First-principles data

| Formula | Space group | Functional | Lowest ω_opt(Γ) (< 0 if imaginary) [cm-1] |
|---|---|---|---|
| Ga₅P₄Sb | I4̄m2 | MACE-MPA-0 (machine-learned potential) | 56.13 |